DFT results

formula; case; functional; remark; q(E_F = E_VBM), a-La2O3 [e]; stable charge state at the CBM of amorphous La2O3 [e]
oxygen vacancy (V_O) close to the interface between amorphous La2O3 and amorphous SiO2; d = 4.1 Å from interface 1 into a-La2O3, local coordination 4 × La; r²SCAN; "one site in one model; shallow levels aren't counted; a nearby site is lower; a lower state of another sort isn't counted; a lower structure may be missing"; 2; 0.00
oxygen vacancy (V_O) close to the interface between amorphous La2O3 and amorphous HfO2; distance to interface 2 = 0.4 Å, in a-La2O3, nearest neighbors 1 × Hf, 3 × La; HISS; "one site in one model; shallow levels aren't counted; the defect moves or rebonds away from this site; a lower structure may be missing"; 2; 0.00